Within DD-PBE0 on HSE06 geometries, a Mn–Cd defect pair (Mn_Ga–Cd_Ga) in GaN (charge +1, spin 1, about Cs symmetry, nucleus: Mn with 4 N at 1.74 to 1.83 Å, part of the defect and with the most spin) (remark: not checked against measurements) is found to have a CQ(⁵⁵Mn) of 15.0 MHz.